Within r2SCAN ΔSCF, a complex of the H interstitial and a Cl-for-O substitution (H_{i}–Cl_{O}) in dicopper oxide (Pn-3m, #224) (charge -2, atom: O with 5 Cu at 1.86 to 2.34 Å, part of the defect) (remark: such values missed their lab check) is found to have an O 1s binding energy shift with respect to the pristine bulk of -2.54 eV, an O 1s initial-state CLS vs. defect-free bulk of -2.33 eV and a ΔE_B(O 1s) due to final-state effects (vs. the pristine host) of -0.21 eV. An O atom (in O3Ru; bonded to Ru, and to Si and Ge of the surface; one of 2 alike) of reacted RuO4 (split into ORu (on Ge and Si), 2 × O (on Ge and Si) and O (on Si)) on pristine Si0.5Ge0.5(100) with buckled dimers in a p(2×2) arrangement (coverage 0.82 per nm²) was studied in r2SCAN ΔSCF on r2SCAN+rVV10 geometries (remark: not checked against measurements; one random arrangement of the alloy; other products may be lower), where its O 1s BE shift (reference: O attached to Ru in RuO4 vapor) equals -3.93 eV, its O 1s BE shift, initial-state part (reference: O bonded to Ru in gas-phase RuO4) equals -1.99 eV and its final-state relaxation contribution to the O 1s chemical shift from oxygen bonded to ruthenium in the free RuO4 molecule equals -1.94 eV.